orthorhombic PuNi2Ga (Pmma), (0 0 1) face
functional: PET-MAD, on structures that it relaxed and DFT didn't
remark: on (001), next to Ga and Pu
dissociative adsorption barrier of gas-phase N2 (MLIP, on MLIP-relaxed structures): 1.01 eV
N2 dissociation barrier from the adsorbed state, with energies and relaxed structures from a machine-learned interatomic potential: 1.46 eV
MLIP transition-state energy for N2 dissociation on MLIP-relaxed structures: 1.01 eV
co-adsorption energy of neighbouring N2 fragments from a machine-learning interatomic potential at its own optimised geometries: 0.09 eV

orthorhombic Pr2Rh5B4 (Fmmm), (0 1 0) face
functional: PET-MAD, on structures that it relaxed and DFT didn't
remark: on (010), with the saddle 0.55 eV below the gas
dissociative adsorption barrier of gas-phase N2 (MLIP, on MLIP-relaxed structures): 0.00 eV